DFT results

formula	symmetry	functional	net magnetic moment [μB/atom]
Ba16AsO15	Im-3m	r2SCAN0	0.00